DFT-HSE06 gives an O vacancy near the interface of a ZrO2 and SiO2 bilayer on Si(001), ZrO2 outermost (in SiO2 (amorphous), 0.1 Å away from its boundary with the upper (001) side of the Si slab, interface no. 1, site with 2-fold silicon coordination) (remark: one site in one model; shallow levels aren't counted) a stable charge across the gap of Si of 0.00 e.

DFT-r2SCAN predicts that the Σ15 (5-12)[11-2] symmetric tilt grain boundary in fcc Ag has a shortest Ag-Ag distance of 2.59 Å.

PBEsol ΔSCF on r²SCAN+rVV10 geometries predicts that a Cl atom (bonded to Hf, and to Ga of the surface; one of 2 alike) of intact adsorbed HfCl4 on bare GaAs(110) (coverage 0.74 per nm²) (remark: its lab check passed, but had no case like this) has a core-level Cl 2p3/2 binding energy (from the vacuum level of the adsorbate-free surface, calibrated to one measured line) of 203.97 eV.

DD-r²SCAN predicts that a substitutional Al impurity at the Si site in 4H-SiC (P63mc) (lowest formation energy configuration for each q) (remark: not checked against measurements) has a relaxation volume (charge -1, Fermi level at the valence band top) of 3.8 Å³, a relaxation volume (charge -1, Fermi level at the conduction band bottom) of 3.3 Å³, a slope of the formation energy with tensile biaxial strain in the (001) plane (charge -1, Fermi level at the valence band top) of -69 meV/% and a slope of the formation energy with tensile strain under uniaxial stress along [100] (charge -1, Fermi level at the valence band top) of -28 meV/%.

ωB97M-V/SMD//B3LYP-D4 predicts that the first transition state in the aqueous cleavage of the Si-N bond of Si(OH)3-NH2 (a cluster model of silicon nitride) by H3PO4 with H3O⁺ (3 further explicit waters, etchant at 1 mol/L, its parts already together, associative path; at this point: Si-O forms) has a Si-N Wiberg bond order (bond to the leaving group) of 0.51, an intrinsic atomic orbital charge on the central Si of 1.89 e, an intrinsic atomic orbital charge on the leaving N of -0.78 e and a Si-O Wiberg bond order (forming bond) of 0.21.

B2GP-PLYP-D3(BJ)//ωB97X-D3(BJ) gives the gas-phase ion-pair formation e⁻ + SiH3(OSiMe3) → SiH3⁻ + OSiMe3⁺ (rearranged) + e⁻ (remark: not checked against measurements) a thermochemical threshold energy at 0 K of 10.20 eV.

ωB97M-V//ωB97X-D3(BJ) gives the gas-phase abstraction InCl3 + SiH3 → InCl2 + SiH3Cl a reaction enthalpy at 298 K of -101.3 kJ/mol, a Gibbs energy of reaction at 100 °C and 1 bar of -105.0 kJ/mol, a Gibbs energy of reaction at 200 °C and 1 bar of -106.1 kJ/mol, a Gibbs energy of reaction at 300 °C and 1 bar of -107.2 kJ/mol and a Gibbs energy of reaction at 400 °C and 1 bar of -108.3 kJ/mol.

r²SCAN with semicore states predicts that an O atom (bonded to 2 In, 1 Ga and 1 Zn at 1.88 to 2.60 Å) in amorphous mixed oxide of indium, gallium and zinc in the atomic proportions 2:1:1 (defect-free quenched configuration #7) (remark: such values missed their lab check; a learned potential made the glass; the sign means little, as η is near 1) has a quadrupole coupling C_Q of ¹⁷O of 2.53 MHz.

HSE06 on r²SCAN+rVV10 geometries predicts that antipolar orthorhombic (Pbca) Hf0.5Zr0.5O2 with Y on 3.12% of the cation sites, Gd on 3.12% of the cation sites and compensating vacancies on 1.56% of the O sites (stress-free, one quasi-random Hf15Zr15YGdO63 cell) (remark: not checked against measurements; 4f levels left out) has a highest filled level relative to the polar Pca21 phase's (aligned at the anions) of -0.09 eV and a lowest empty level relative to the polar Pca21 phase's (aligned at the anions) of 0.06 eV.

r²SCAN + spin-orbit coupling predicts that gamma-ZrH (cell and coordinates from the r²SCAN meta-GGA) has a mean Fermi velocity of 4.42 ×10⁵ m/s.

DFT-r2SCAN predicts that a substitutional As impurity at the Ti site in cubic SrTiO3 (Pm-3m) (remark: this charge state isn't settled) has a distance from the As atom to its nearest neighbour, O (charge -1) of 1.92 Å and a displacement of the As atom from the lattice site (charge -1) of 0.10 Å.

r²SCAN+rVV10 with PBEsol's Born charges and ε∞ gives Ba-alloyed SrZrO3 perovskite with 2 Ba on the Sr sublattice per 8 formula units (single-domain crystal at 0 K modeled by one zero-stress SQS, strain held fixed, space group P21/m, pseudocubic lattice constants a ≤ b ≤ c) (remark: this method missed its lab check) a mean static permittivity of 37.9, a static permittivity along a of 38.7, a static permittivity along b of 40.6 and a static permittivity along c of 34.3.

RPBE//rev-vdW-DF2 gives the reaction of adsorbed Si3H8 with adsorbed F to form adsorbed SiH3SiH2SiH2 and adsorbed HF on the Si-terminated (112) surface of WSi2 in the tetragonal structure an activation barrier from the separately adsorbed reactants of 2.10 eV.

DFT-r2SCAN gives diffusion of the Si vacancy along the (101) twin boundary in C54 TiSi2 (with a the shortest axis and c the longest) (remark: not checked against measurements) a segregation energy from the same defect in bulk TiSi2 (negative if bound) of -1.43 eV.

r²SCAN + spin-orbit coupling + Boltzmann transport with a constant mean free path predicts that Y3Ru (Pnma) (r²SCAN geometry, c < a < b setting) (remark: the same calculation in r2SCAN missed its lab check) has an apparent carrier density from the size of the mean Hall coefficient at 295 K of 1.97 ×10²² cm⁻³ and a Hall mobility at 295 K per nm of mean free path of 0.857 cm²/(V s).

ωB97M-V//ωB97X-D3(BJ) predicts that the gas-phase fragmentation of the loose ion–neutral complex GeCl2(OH2)⁻ to Cl⁻ + GeCl(OH2) (remark: not checked against measurements) has a dissociation energy at 0 K of 1.92 eV.

r²SCAN ΔSCF on r²SCAN+rVV10 geometries gives an O atom (in C4H10AlO4; bonded to C and O) of the adsorbed product of the step O-AlMe(OiPr)* + O3 → O-AlMe(OCMe2-OOOH)* (earlier: AlMe2(OiPr) monomer binds at O-H and loses Me as CH4) on SiO2(101) (α-cristobalite, single SiOH: 4.9 nm⁻²) (surface concentration Γ = 0.61 nm⁻²) (remark: not checked against measurements; the product may have lower forms) a core-level O 1s binding-energy shift (relative to O bonded to O in gaseous O3) of -3.06 eV, an initial-state part of the O 1s shift (relative to O bonded to O in gaseous O3) of -1.33 eV and a final-state (screening) part of the O 1s shift (relative to O bonded to O in gaseous O3) of -1.73 eV.

ωB97M-V/SMD//B3LYP-D4 with no outer waters predicts that aqueous [WO2(O2)(OH)]⁻ (roughly trigonal bipyramidal, singlet, ligand bound by 2 O; ligand, in any protonation state: peroxide) has a HOMO energy of -9.678 eV, a LUMO energy (may be a diffuse state) of 0.977 eV, a continuum solvation energy of -268.4 kJ/mol and a dipole moment (about the center of mass) of 3.67 D.

LAK on r²SCAN geometries gives an In atom (neighbours O at 2.11, 2.17, 2.23, 2.26, 2.38 and 2.61 Å; H at 1.86 Å; nearest metal Ga at 3.00 Å; 1.86 Å from the defect) at an O vacancy holding one H (charge -1; as H on metal; the missing O was bonded to 2 In and 1 Ga; nearest metals In at 1.4 Å, In at 1.9 Å, Ga at 2.2 Å, In at 3.4 Å and In at 3.4 Å) in amorphous In-Ga mixed oxide with a molar In-to-Ga ratio of 2:1 (remark: such values missed their lab check, which had only other elements; a learned potential made the glass; metals trap two of the electrons, and in HSE06 such forms are almost never as stable as charge +1) a quadrupole coupling C_Q of ¹¹⁵In of 238 MHz and a field-gradient asymmetry η of 0.76.

PBE0-D3(BJ)/SMD//B3LYP-D4 with 12 explicit outer waters gives the aqueous equilibrium [Pd(H2O)4]²⁺ + C2H4NO2⁻ ⇌ [Pd(C2H4NO2)(H2O)2]⁺ + 2 H2O (ligand, in any protonation state: glycinate) (remark: the same calculation in ωB97M-V/SMD missed its lab check; the method's mean absolute error on like measurements is 2.2 log units; a structure keeps a stray imaginary mode) a log10 of the binding constant at 25 °C of 16.1.

r²SCAN ΔSCF on r²SCAN+rVV10 geometries predicts that an N atom (bonded to 3 H, and to Cu of the surface) of intact adsorbed NH3 on bare Cu(111) (coverage 1.14 per nm²) (remark: not checked against measurements) has a core-level N 1s binding-energy shift (relative to N bonded to 3 H in gaseous NH3, after adding the adsorbate-free surface's work function) of -0.63 eV, an initial-state part of the N 1s shift (relative to N bonded to 3 H in gaseous NH3, after adding the adsorbate-free surface's work function) of 2.75 eV and a final-state (screening) part of the N 1s shift (relative to N bonded to 3 H in gaseous NH3, after adding the adsorbate-free surface's work function) of -3.38 eV.

PBE0-D3(BJ)//ωB97X-D3(BJ) gives the metathesis reaction TaCl5 + SiH2I2 → TaCl4I + SiH2ClI in the gas phase (remark: not checked against measurements) an activation enthalpy at 298 K (from separated reactants, singlet path) of 57.4 kJ/mol.

ωB97X-D3(BJ) predicts that gaseous Rh(CH3C(O)CHC(CH2)O)(acac)2 (acac: acetylacetonate) has a dipole moment of 0.38 D.

RPBE//rev-vdW-DF2 predicts that the reaction 1/2 [IrCl3]2(g) → Ir(s) + 3/2 Cl2(g) (remark: this method missed its lab check, putting depositions too far uphill) has an electronic reaction energy of 0.89 eV, a reaction free energy with each gas at 1 bar (200 °C) of 0.27 eV, a reaction free energy with each gas at 1 bar (300 °C) of 0.15 eV and a reaction free energy with each gas at 1 bar (400 °C) of 0.03 eV.

r²SCAN+rVV10 gives MoO2Cl2 adsorbed on a full inhibitor layer of acetylacetone (enol) (bound by Hacac → C5H7O2* + ½ H2; 2.5 per nm²), less one molecule per cell, on bare Ru(0001) (1.57 nm² cell) a shortest distance from the molecule's O to the surface's Ru of 2.12 Å, a shortest distance from the molecule's Mo to the surface's Ru of 2.61 Å, a height of the precursor's Mo above the undisturbed layer's top heavy atom of -0.5 Å and a net Bader charge of the adsorbed molecule of -1.02 e.

DFT-r2SCAN gives W (Im-3m) (shear plane (001), shear direction [100], remaining stresses zero) a lowest phonon frequency (over a small supercell's wavevectors without the translations, negative if imaginary, at 23.7% shear strain) of 2.12 THz.

PBE0-D3(BJ) predicts that gaseous Ag(tfac) (tfac: trifluoroacetylacetonato) has a dipole moment of 4.22 D, a HOMO energy of -6.84 eV, a theoretical HOMO-LUMO gap of 4.27 eV, a zero-point energy of 233.7 kJ/mol, a standard entropy at 298 K of 455 J/(mol K) and a harmonic wavenumber of the strongest infrared band of 1683 cm-1.

DFT-r2SCAN predicts that YNi2 (Fd-3m) (cell and coordinates from the r²SCAN meta-GGA) has a ballistic conductance per area (across the (001) plane) of 0.318 ×10¹⁵ S/m², a ballistic conductance per area (across the (110) plane) of 0.334 ×10¹⁵ S/m² and a ballistic conductance per area (across the (111) plane) of 0.343 ×10¹⁵ S/m².

ωB97M-V//ωB97X-D3(BJ) predicts that F-atom loss on electron ionization of gaseous SiFBrI2 (products: SiBrI2⁺ + F + 2 e⁻) (remark: not checked against measurements) has a thermochemical threshold energy at 0 K of 13.57 eV.

HSE06 on r²SCAN geometries predicts that an O atom (bonded to 2 Ga; to 3 Ga without the defect; 2.11 Å from the defect) at an O vacancy holding one H (charge +1; as H on metal; the missing O was bonded to 3 Ga; nearest metals Ga at 2.0 Å, Ga at 2.2 Å, Ga at 2.7 Å, Ga at 3.0 Å and Ga at 3.3 Å) in amorphous In-Ga mixed oxide with a molar In-to-Ga ratio of 1:5 (remark: such values missed their lab check; a learned potential made the glass; includes a lasting rearrangement of the glass; the sign means little, as η is near 1) has a quadrupole coupling C_Q of ¹⁷O of 4.70 MHz.

optB88-vdW//rev-vdW-DF2 gives the reaction HCl* + O* → OH* + Cl* on Si-terminated IrSi(011) (axes b < a < c) (remark: not checked against measurements) a reaction energy (each species adsorbed separately) of -2.41 eV.

r²SCAN+rVV10 gives Mg and Hf co-doped wurtzite AlN (16.7% and 16.7% of cation sites, respectively) (σ = 0, Al32Mg8Hf8N48 SQS (one configuration), homogeneous P reversal, wurtzite → h-BN-like → inverted wurtzite) (remark: this method missed its lab check; real films switch at far lower fields) an intrinsic coercive field from the path's steepest slope (forward) of 14.8 MV/cm and an intrinsic coercive field from the path's steepest slope (backward) of 14.5 MV/cm.